DFT results

| Compound | Symmetry | Case | Method | Specific surface energy [J/m^2] |
|---|---|---|---|---|
| Gd2Ni2O5(411) surface | #46 | - | r²SCAN+U | 1.12 |
| PbCu2O2 | C2/c | (111) surface | DFT (r2SCAN) | 0.48 |
| As3GaNa6(100) surface | #14 | - | r²SCAN+rVV10 | 0.50 |
| B2CaKPt6(10-11) surface | #191 | - | r²SCAN+rVV10 | 1.54 |
| Fe8Hf3Mn(11-21) surface | #156 | - | DFT (r2SCAN) | 2.56 |
| IrLa2Ni3(11-23) surface | #166 | NM calculation | DFT (r2SCAN) | 1.23 |
| Cs3K(10-11) surface | #194 | - | r²SCAN+rVV10 | 0.11 |
| N4Sc2Zr3(001) surface | #12 | - | DFT (r2SCAN) | 2.15 |
| Ge2KPt4(221) surface | #136 | - | r²SCAN+rVV10 | 1.18 |
| C3NbTi5(010) surface | #12 | - | DFT (r2SCAN) | 2.58 |
| InNV2(20-23) surface | #194 | - | DFT (r2SCAN) | 1.63 |
| Mg4Ir7Ge6 | Im-3m | (211) surface | DFT (r2SCAN) | 1.57 |